Computed values

With r2SCAN+rVV10, we obtain for Cs₃SmP₂S₈ in P2₁/c, #14 a conduction-band effective mass of 1.10 mₑ.
With r2SCAN meta-GGA, we obtain for Ti₆CoIn₂ in P6̄2m, #189 a slope of ln(magnetic moment) vs. ln(volume) of 3.20 and a bulk modulus (K) of 108 GPa.